Compound & Symmetry & System & Functional & Filled surface states above valence top [eV] & Tensile surface stress averaged over directions [N/m] \\
\hline
Cs2NaCo(CN)6 & P21/c & (010) surface, ending in N over N, C and C & r2SCAN & 0.52 & 0.0 \\
layered perovskite F4MgRb2 (001) & - & outermost layer RbF, subsurface MgF2 & r2SCAN & 0.13 & 0.4 \\